DFT (PBEsol) gives IrPt3Si2 (space group No. 115) a shear elastic modulus of 93 GPa and a Young's modulus E of 247 GPa.

r2SCAN meta-GGA predicts that the (11-20) face of K11Zr24N36 (space group No. 162) has a surface energy σ of 1.68 J/m^2.

r²SCAN+rVV10 predicts that Rb2Hf3Te7 (space group P63/m) has a volume per atom of 37.5 Å³/atom.

r2SCAN meta-GGA predicts that KBTeO5 (space group Pna21) has a net magnetic moment μ of 0.00 μB per atom.

r2SCAN meta-GGA gives the (0001) surface of Hf2ZrC2N (space group P63/mmc) a r2SCAN-calculated adsorption energy E_ads for CO of -2.69 eV.

r²SCAN+U gives ZnW2O6 (space group No. 31) a volume per atom of 11.6 Å³/atom.

r²SCAN, without spin-orbit coupling, over all directions predicts that LaBiAl2O6 (space group Cmc21) has an electron effective mass m* of 1.50 m0.

r²SCAN+U gives CoHfO3 (space group No. 148) a K0 of 175 GPa.

r2SCAN meta-GGA predicts that the (110) face of SrGa2S4 (space group No. 70) has a surface energy σ of 0.48 J/m^2.

r2SCAN meta-GGA gives CsAcTa2O7 (space group No. 123) a r2SCAN-calculated ε_inf of 3.89.

DFT (PBEsol) gives CsCuSiS3 (space group C2/m) a K0 of 8 GPa.

r²SCAN+rVV10 predicts that RbB5C (space group P31) has a volume per atom of 10.3 Å³/atom.

r²SCAN0 predicts that Ba7Ca8SnO16 (space group No. 6) has a mass per unit volume of 4.90 g cm⁻³ and an energy above the lowest-energy combination of other phases of 115 meV atom⁻¹.

r2SCAN meta-GGA predicts that ordered Sc2In0.5Ga0.5 (space group No. 187) has an average formation energy E_f for a vacancy set of 1.30 eV.

HSEsol predicts that calcite-type AlBO3 (space group R-3c) has a net magnetic moment μ of 0.00 μB per atom.

RPBE predicts that TaNi (space group No. 129) (compare: mixture) has a GGA-RPBE atomic volume of 14.88 Å³/atom and a RPBE formation energy of -0.256 eV per atom.

r2SCAN meta-GGA predicts that the (01-12) face of Zr2VRe3 (space group No. 166) has an E_vac − EF of 4.00 eV.

learned potential, on a structure that it relaxed and DFT didn't gives the (110) surface of Heusler Cu2TiIn (space group Fm-3m) (slab: large) a hydrogen adsorption energy predicted by a machine-learning interatomic potential on a structure optimised by the potential rather than by DFT of -0.65 eV.

r2SCAN meta-GGA predicts that Ti5S8 (space group No. 12) has a volume per atom of 18.1 Å³/atom.

r2SCAN meta-GGA gives the (120) surface of ZrFe4Si2 (space group Pnnm) a surface energy σ of 2.14 J/m^2.

r²SCAN+rVV10 gives Ba2CaCu2Si2 (space group P-3m1) a mass per unit volume of 4.17 g cm⁻³, an energy above the lowest-energy combination of other phases of 51 meV atom⁻¹, a cohesive energy of 3.87 eV per atom and a DOS at the Fermi level of 0.58 per eV per atom.

r2SCAN meta-GGA gives OsBeSi (space group No. 40) a volume per atom of 11.3 Å³/atom.

r²SCAN+U ΔSCF, scaled to measurement gives Ba2LuHfHO5 (space group No. 123) an estimated energy of the first Ce³⁺ 4f–5d absorption band of 1.94 eV.

r2SCAN meta-GGA gives Sc10Zr2Co4N (space group No. 2) (no spin) a volume per atom of 18.9 Å³/atom.